DFT results

compound	symmetry	case	theory	result
InGaZnO4 (indium gallium zinc oxide)	P2/m, monoclinic	nearest-neighbor v_O–v_Zn pair, Ga and Zn ordered in rows, charge +1, spin 1/2, on the O site with 2 Ga and 2 Zn at a mean 1.99 Å, about C1 symmetry, nucleus: In with 6 O at 2.12 to 2.23 Å, 2.22 Å from the atom with the most spin	DFT-HSE06	indium-115 quadrupole coupling constant eQV_zz/h 178 MHz; η_EFG 0.71; integrated spin magnetization in the atom's Voronoi volume -0.005 electrons; local s-channel spin population (PAW-sphere projection) -0.008 electrons; p-orbital spin population in the atom's PAW sphere -0.006 electrons; d-projected spin magnetization within the atom's PAW sphere 0.006 electrons
bixbyite In2O3	Ia-3, cubic	point defect Co_In, charge +1, spin 1/2, on the In site with 6 O at a mean 2.18 Å, about S6 symmetry, nucleus: In with 6 O at 2.17 to 2.21 Å, 5.07 Å from the atom with the most spin, mean of 6 alike	PBEsol on HSE06 geometries	indium-115 quadrupole coupling constant eQV_zz/h 151 MHz; integrated spin magnetization in the atom's Voronoi volume 0.000 electrons